RPBE on rescaled rev-vdW-DF2 geometries run on Zn in place of one Mo atom 2.1 Å below the Mo(110) surface (remark: the same calculation in rev-vdW-DF2 missed its lab check on pure metals) finished: E_sub (Zn replacing Mo, solid Zn and Mo as references) = 0.67 eV, segregation energy E_seg with respect to the same type of site at a depth of 4.4 Å (negative if this site is favoured) = 0.14 eV